harmonic transition-state theory on RPBE//rev-vdW-DF2 gives the reaction WO(Cp)* → W(Cp)* + O* on W(110) (remark: the barrier may be too low, as DFT didn't follow the whole path) a log10 of the forward rate constant in s⁻¹ (200 °C) of 4.6, a log10 of the forward rate constant in s⁻¹ (300 °C) of 6.1, a log10 of the forward rate constant in s⁻¹ (400 °C) of 7.2 and a log10 of the backward rate constant in s⁻¹ (300 °C, per site at unit coverages) of 3.5.
r2SCAN (VASP) gives Ag-site Pt at the (111) ISF in Ag (Fm-3m) (with respect to the same site in the bulk) (remark: not checked against measurements) a site energy (1.2 Å from the fault's middle, in hexagonal stacking) of 0.025 eV, a site energy (3.6 Å from the fault's middle, in cubic stacking) of 0.008 eV, a site energy (5.9 Å from the fault's middle, in cubic stacking) of -0.001 eV and a site energy (10.7 Å from the fault's middle, in cubic stacking) of -0.001 eV.
B2GP-PLYP-D3(BJ)//ωB97X-D3(BJ) predicts that the electron-induced heterolytic cleavage InH(NH2)2 → In(NH2)2⁺ + H⁻ in the gas phase (remark: not checked against measurements) has a thermochemical threshold energy at 0 K of 9.08 eV.
a collision-limit estimate on r2SCAN-D4//PBE0-D3(BJ) predicts that the gas-phase reaction LaCl2(NMe2) → LaCl2 + NMe2 (remark: not checked against measurements) has a log10 of an upper bound on the high-pressure rate constant in s⁻¹ (200 °C) of -19.3, a log10 of an upper bound on the high-pressure rate constant in s⁻¹ (300 °C) of -12.6 and a log10 of an upper bound on the high-pressure rate constant in s⁻¹ (400 °C) of -7.9.
ωB97M-V/C-PCM//B3LYP-D4 gives the aqueous cleavage of the Si-O bond of SiF3-OSi(OH)3 (a cluster model of SiO2) by F⁻ (3 further explicit waters, etchant at 1 mol/L, associative path) (remark: this method missed its lab check) a Gibbs energy of the reactant complex relative to the separated reactants (25 °C) of 6.2 kJ/mol, a Gibbs energy of the first intermediate relative to the separated reactants (adduct, 25 °C) of -47.9 kJ/mol, a Gibbs energy of the second transition state relative to the separated reactants (Si-O forms, 25 °C) of -23.3 kJ/mol, a Gibbs energy of the second intermediate relative to the separated reactants (adduct, 25 °C) of -37.0 kJ/mol, a Gibbs energy of the third transition state relative to the separated reactants (3 H transfers, 25 °C) of 1.3 kJ/mol and a Gibbs energy of the third intermediate relative to the separated reactants (adduct, 25 °C) of -17.9 kJ/mol.
rev-vdW-DF2 with HSE06 band edges predicts that F on P's site in zinc-blende GaP (F-43m) (with the pure elements as reservoirs) (remark: not checked against measurements) has a formation energy with Fermi level in mid gap of -0.97 eV and a most stable charge with Fermi level in mid gap of 0.00 e.
HSE06 (partly with r2SCAN force constants) + T-matrix and Boltzmann transport gives Zn on Al's site in wurtzite AlN (P63mc) (charge -1, no free-carrier scattering, 1e20 defects/cm³) (remark: the same calculation in r2SCAN missed its lab check on dopants that give free carriers; the defect's scattering is probably a little low) a lattice thermal conductivity at 300 K (perpendicular to c) of 167 W/(m K) and a lattice thermal conductivity at 300 K (along c) of 163 W/(m K).
rev-vdW-DF2//r2SCAN+rVV10 gives the reaction In* + F* + HNMe2(g) → In(NMe2)* + HF(g) at a top In atom (originally bonded to 3 O and 3 F) on fluorinated In2O3(111) surface of the bixbyite phase at a F coverage of 3.4 nm⁻² (A = 1.78 nm² per surface cell) (remark: not checked against measurements) a reaction energy of the ligand's uptake of 0.71 eV.
RPBE//rev-vdW-DF2 predicts that the reaction C2H2* → 2 CH* on Rh(111) precovered with 11.9 O per nm² (1.01 nm² cell) (remark: the layer rearranges into a higher form than its reference, and a lower one may exist; the clean surface's value is doubtful) has an energy of the transition state less that on the clean surface, both relative to the gas of 2.29 eV.
RPBE//rev-vdW-DF2 gives the reaction [RuF5]2(g) + 11 SiH2I2(g) → Ru2Si3(s) + 5/2 SiF4(g) + 11/2 SiI4(g) + 11 H2(g) (remark: this method missed its lab check, putting depositions too far uphill) an electronic reaction energy of -20.92 eV, a reaction free energy with each gas at 1 bar (200 °C) of -23.79 eV, a reaction free energy with each gas at 1 bar (300 °C) of -24.31 eV and a reaction free energy with each gas at 1 bar (400 °C) of -24.86 eV.
scalar-relativistic MP2 gives the lithium–neon neutral-atom pair in isolation (lowest electronic state found, relative to the separated-atom limit) (remark: not checked against measurements) an interaction energy (0.25 Å apart) of 483.5 eV, an interaction energy (0.3 Å apart) of 326.3 eV, an interaction energy (0.35 Å apart) of 233.0 eV, an interaction energy (0.4 Å apart) of 175.2 eV, an interaction energy (0.45 Å apart) of 138.1 eV and an interaction energy (0.5 Å apart) of 112.2 eV.
ωB97M-V//PBE0-D3(BJ) predicts that the gas-phase reaction SeH(SiH3) → Se + SiH4 (remark: not checked against measurements) has a reaction enthalpy at 298 K of 241.7 kJ/mol, a Gibbs energy of reaction at 298 K and 1 bar of 213 kJ/mol, a Gibbs energy of reaction at 500 K and 1 bar of 194 kJ/mol and a Gibbs energy of reaction at 700 K and 1 bar of 176 kJ/mol.
transition-state theory on RPBE//r2SCAN+rVV10 predicts that the reaction N-H* + N-SiH2Cl* → (N)2SiH2* + HCl (later ligand exchange; following N-H* + SiH2Cl2 → N-SiH2Cl* + HCl; the grafted Si is bonded to one NH of the surface) on β-Si3N4(0001) with 6.0 NH2 and 6.0 NH per nm² (1.50 nm² cell) (remark: r2SCAN+rVV10 missed its lab check on barriers; may be largely strain; the products lie above the transition state) has a log10 of the rate constant of crossing the barrier in s⁻¹ (100 °C) of -10.0, a log10 of the rate constant of crossing the barrier in s⁻¹ (200 °C) of -5.4, a log10 of the rate constant of crossing the barrier in s⁻¹ (300 °C) of -2.4 and a log10 of the rate constant of crossing the barrier in s⁻¹ (400 °C) of -0.3.
ωB97M-V//ωB97X-D3(BJ) predicts that the gas-phase dissociation ZnMe(OSiH3)⁻ → Zn(OSiH3)⁻ + CH3 (remark: not checked against measurements) has a dissociation energy at 0 K of 1.27 eV.
ωB97M-V//PBE0-D3(BJ) predicts that the gas-phase reaction SiCl3N(C(CH3)(NCH(CH3)2))(CH(CH3)2) → CH3CH(CH3)NC(CH3)NC(CH3)CH3 + SiHCl3 (remark: not checked against measurements) has a reaction enthalpy at 298 K of 170.5 kJ/mol.
binary-encounter-Bethe (BEB) theory on Hartree-Fock orbitals with an ωB97M-V threshold gives gaseous Ga(NH2)2 (name: diamidogallium) (remark: not checked against measurements) a total electron-impact ionization cross section at 8 eV of 0.0120 Å², a total electron-impact ionization cross section at 10 eV of 0.267 Å², a total electron-impact ionization cross section at 12 eV of 0.751 Å², a total electron-impact ionization cross section at 15 eV of 1.68 Å², a total electron-impact ionization cross section at 20 eV of 3.33 Å² and a total electron-impact ionization cross section at 30 eV of 5.67 Å².
LAK on r2SCAN geometries gives an O atom (bonded to 2 In, 1 Ga and 1 Zn at 1.81 to 2.45 Å) in amorphous InGaZnO4 (cooled at 270 K/ps) (defect-free, quenched sample 5) (remark: such values missed their lab check; a learned potential made the glass) a quadrupole coupling C_Q of ¹⁷O of 2.24 MHz.
rev-vdW-DF2 gives diffusion of the Mo self-interstitial in bulk tetragonal MoSi2 (remark: the same calculation in r2SCAN missed its lab check) a migration barrier of 1.26 eV.
r2SCAN+rVV10 predicts that HCOOH/Si(100)-(2×1) with NH2 and H on opposite ends of each dimer and every NH2 on the same side of the row (adsorbed without dissociation, 0.85/nm²) (remark: at best metastable, as a reacted form is lower in r2SCAN+rVV10) has a deformation energy of the surface of 0.12 eV, a deformation energy of the adsorbate of 0.12 eV, an interaction energy of the deformed adsorbate and surface of -0.92 eV, a nonlocal dispersion term of the adsorption energy of -0.14 eV, a zero-point energy change on adsorption of 0.01 eV and a highest harmonic wavenumber of the adsorbate of 2986 cm-1.
PBE0-D3(BJ) predicts that the gas-phase reaction cyclo[C(CH3)(SiH3)CHCHCHCH] → cyclo[C(CH2)CHCHCHCH] + SiH4 has a magnitude of the transition state's imaginary frequency of 775 cm-1, a C-H distance in the transition state (breaking bond) of 1.323 Å, a Si-C distance in the transition state (breaking bond) of 2.509 Å and a Si-H distance in the transition state (forming bond) of 1.635 Å.
RPBE gives Ru self-diffusion along the coincidence interface of Ru(0001) with TiN(001) (matched at 16:11 surface cells, rotated by 4.3°, TiN strained by 3.1% and -0.2%) (remark: the same calculation in r2SCAN missed its lab check; an idealized interface) a migration barrier of the Ru vacancy (along [2-1-10]) of 1.90 eV, a migration barrier of the Ru vacancy (along [01-10]) of 1.90 eV, a migration barrier of the Ru self-interstitial (along [2-1-10]) of 0.95 eV and a migration barrier of the Ru self-interstitial (along [01-10]) of 0.95 eV.
scalar-relativistic r2SCAN gives the silicon–selenium neutral-atom pair in isolation (best candidate found for the electronic ground state) a highest occupied orbital energy (1.8 Å apart) of -6.64 eV and a highest occupied orbital energy (2 Å apart) of -6.91 eV.
r2SCAN-D4//ωB97X-D3(BJ) gives gaseous ZnMeBr (name: bromo(methyl)zinc) (remark: not checked against measurements) an adiabatic ionization energy of 9.99 eV, an adiabatic electron affinity of 0.35 eV and an anion vertical detachment energy of 1.43 eV.
transition-state theory on HSE06-D3(BJ)//r2SCAN+rVV10 gives trimethylamine adsorbed on methylated a-SiO2 slab modeling SiOCH, bearing 2.8 Si-CH3 groups and 1.4 OH groups per nm² (slab cell with a surface area of 1.45 nm²) (remark: not checked against measurements; one patch of a glass that a learned potential made; the slab may have a lower form) a Arrhenius activation energy of molecular desorption (250 °C) of 0.73 eV, a log10 of the rate constant of molecular desorption in s⁻¹ (150 °C) of 7.4, a log10 of the rate constant of molecular desorption in s⁻¹ (250 °C) of 9.1, a log10 of the rate constant of molecular desorption in s⁻¹ (350 °C) of 10.2 and a log10 of the rate constant of molecular desorption in s⁻¹ (450 °C) of 11.0.